Computed values

BaGeO₃ (P2₁2₁2₁, No. 19), at 300 kelvin; r²SCAN; phononic part of the thermal conductivity 1.5 W m-1 K-1; isotopically pure κ_ph 1.5 W m-1 K-1; lattice thermal conductivity κ_L for 100 nm grains 1.2 W m-1 K-1; lattice thermal diffusivity α_L 0.78 mm²/s; isochoric volumetric heat capacity 1.90 MJ/(m³ K); heat-capacity-weighted anharmonic linewidth-to-frequency ratio in percent 4.3
CdSbS₂Br (C2/m, No. 12), at 300 kelvin; r2SCAN+rVV10; phononic part of the thermal conductivity 1.0 W m-1 K-1; isotopically pure κ_ph 1.0 W m-1 K-1; lattice thermal conductivity κ_L for 100 nm grains 0.89 W m-1 K-1; lattice thermal diffusivity α_L 0.65 mm²/s; isochoric volumetric heat capacity 1.60 MJ/(m³ K); heat-capacity-weighted anharmonic linewidth-to-frequency ratio in percent 6.3
cubic Hf₃N₄, at 600 kelvin; r²SCAN; phononic part of the thermal conductivity 3.6 W m-1 K-1; isotopically pure κ_ph 3.8 W m-1 K-1; lattice thermal conductivity κ_L for 100 nm grains 3.3 W m-1 K-1; lattice thermal diffusivity α_L 1.0 mm²/s; isochoric volumetric heat capacity 3.55 MJ/(m³ K); heat-capacity-weighted anharmonic linewidth-to-frequency ratio in percent 3.1
CsCl-type RhIn, at 300 kelvin; r²SCAN (remark: metallic, and in good metals electrons carry most of the heat; the lattice part leaves out scattering by electrons, so may be too high); phononic part of the thermal conductivity 9.4 W m-1 K-1; isotopically pure κ_ph 9.4 W m-1 K-1; lattice thermal conductivity κ_L for 100 nm grains 7.5 W m-1 K-1; lattice thermal diffusivity α_L 3.9 mm²/s; isochoric volumetric heat capacity 2.42 MJ/(m³ K); heat-capacity-weighted anharmonic linewidth-to-frequency ratio in percent 1.4
Cr₂VSe₄ (C2/m, No. 12), at 300 kelvin; r²SCAN; κ_L along a 7.1 W m-1 K-1; κ_ph ∥ b 11 W m-1 K-1; κ_L along c 8.2 W m-1 K-1
double perovskite Cs₂AgAuCl₆ (I4/mmm, No. 139), at 300 kelvin; r2SCAN+rVV10; phononic part of the thermal conductivity 0.52 W m-1 K-1; isotopically pure κ_ph 0.52 W m-1 K-1; lattice thermal conductivity κ_L for 100 nm grains 0.46 W m-1 K-1; lattice thermal diffusivity α_L 0.37 mm²/s; isochoric volumetric heat capacity 1.40 MJ/(m³ K); heat-capacity-weighted anharmonic linewidth-to-frequency ratio in percent 7.9
DyFeO₃ (Pnma, No. 62), at 600 kelvin; r2SCAN+U; phononic part of the thermal conductivity 2.9 W m-1 K-1; isotopically pure κ_ph 2.9 W m-1 K-1; lattice thermal conductivity κ_L for 100 nm grains 2.3 W m-1 K-1; lattice thermal diffusivity α_L 0.83 mm²/s; isochoric volumetric heat capacity 3.46 MJ/(m³ K); heat-capacity-weighted anharmonic linewidth-to-frequency ratio in percent 5.4
Ge₂TeS₂ (Cc, No. 9), at 600 kelvin; r2SCAN+rVV10; phononic part of the thermal conductivity 0.41 W m-1 K-1; isotopically pure κ_ph 0.41 W m-1 K-1; lattice thermal conductivity κ_L for 100 nm grains 0.38 W m-1 K-1; lattice thermal diffusivity α_L 0.33 mm²/s; isochoric volumetric heat capacity 1.25 MJ/(m³ K); heat-capacity-weighted anharmonic linewidth-to-frequency ratio in percent 7.7